According to LDA, vacancy-compensated 12.5 cation% Al-doped ZrO₂ in the polar Pca21 structure (3.12% of O sites vacant, dopants grouped on neighbouring cation sites) (stress-free, Zr28Al4O62 cell, single domain, axis 1 the long one and 3 along the polarization as counted from fluorite) (remark: not checked against measurements) has an elastic modulus C11 of 282 GPa, an elastic modulus C22 of 349 GPa, an elastic modulus C33 of 345 GPa, an elastic modulus C23 of 98 GPa, an elastic modulus C13 of 74 GPa and an elastic modulus C12 of 110 GPa.
According to r²SCAN, ZrO₂ (polar orthorhombic Pca2₁) doped with Nd on 6.25% of the cation sublattice and charge-balanced by vacancies on 1.56% of O sites ((111) film at +2% biaxial strain, one quasi-random Zr30Nd2O63 cell, single domain, axis 1 the long one and 3 along the polarization as counted from fluorite) (remark: not checked against measurements) has an elastic modulus C11 of 234 GPa, an elastic modulus C22 of 335 GPa, an elastic modulus C33 of 341 GPa, an elastic modulus C23 of 100 GPa, an elastic modulus C13 of 60 GPa and an elastic modulus C12 of 77 GPa.
According to HSE06, polar Pca2₁ ZrO₂ with cation-site fractions of 6.25% Ba and 12.5% Nb (stress-free, one quasi-random Zr26Nb4Ba2O64 cell, single domain, axis 1 the long one and 3 along the polarization as counted from fluorite) (remark: not checked against measurements) has an elastic modulus C11 of 193 GPa, an elastic modulus C22 of 311 GPa, an elastic modulus C33 of 285 GPa, an elastic modulus C23 of 83 GPa, an elastic modulus C13 of 29 GPa and an elastic modulus C12 of 59 GPa.
According to r²SCAN, wurtzite AlN with Sr on 12.5% of the cation sites and Hf on 12.5% of the cation sites (stress-free, one quasi-random Al36Sr6Hf6N48 cell, single domain) (remark: not checked against measurements) has an elastic modulus C11 of 279 GPa, an elastic modulus C12 of 125 GPa, an elastic modulus C13 of 106 GPa, an elastic modulus C33 of 261 GPa and an elastic modulus C44 of 82 GPa.
According to r2SCAN+rVV10, polar Pca2₁ ZrO₂ with cation-site fractions of 6.25% Mg and 6.25% W (stress-free, one quasi-random Zr28Mg2W2O64 cell, single domain, axis 1 the long one and 3 along the polarization as counted from fluorite) (remark: not checked against measurements) has an elastic modulus C11 of 328 GPa, an elastic modulus C22 of 366 GPa, an elastic modulus C33 of 360 GPa, an elastic modulus C23 of 117 GPa, an elastic modulus C13 of 91 GPa and an elastic modulus C12 of 125 GPa.
At the HSE06 level, polar orthorhombic (Pca21) Hf0.25Zr0.75O2 with Ba on 3.12% of the cation sites and compensating vacancies on 1.56% of the O sites (stress-free, one quasi-random Zr24Hf7BaO63 cell, single domain, axis 1 the long one and 3 along the polarization as counted from fluorite) (remark: not checked against measurements) shows an elastic modulus C11 of 335 GPa, an elastic modulus C22 of 370 GPa, an elastic modulus C33 of 374 GPa, an elastic modulus C23 of 120 GPa, an elastic modulus C13 of 95 GPa and an elastic modulus C12 of 124 GPa.
At the r2SCAN+rVV10 level, polar orthorhombic (Pca21) ZrO2 with Ca on 6.25% of the cation sites and compensating vacancies on 3.12% of the O sites ((001) film at +2% biaxial strain, one quasi-random Zr30Ca2O62 cell, single domain, axis 1 the long one and 3 along the polarization as counted from fluorite) (remark: not checked against measurements; the polar phase is strongly distorted) shows an elastic modulus C11 of 244 GPa, an elastic modulus C22 of 348 GPa, an elastic modulus C33 of 367 GPa, an elastic modulus C23 of 111 GPa, an elastic modulus C13 of 99 GPa and an elastic modulus C12 of 95 GPa.
According to r²SCAN, Pca2₁ ZrO₂ with 6.25% Sc on cation sites and 3.12% Cl on anion sites (stress-free, one quasi-random Zr30Sc2O62Cl2 cell, single domain, axis 1 the long one and 3 along the polarization as counted from fluorite) (remark: not checked against measurements) has an elastic modulus C11 of 329 GPa, an elastic modulus C22 of 359 GPa, an elastic modulus C33 of 346 GPa, an elastic modulus C23 of 112 GPa, an elastic modulus C13 of 85 GPa and an elastic modulus C12 of 125 GPa.